Formula; Space group; Method; Density of electronic states g(E) within roughly 0.2 eV on either side of the Fermi level [states/eV per atom]
HfTaV2Si4; Pmmm; RPBE; 0.575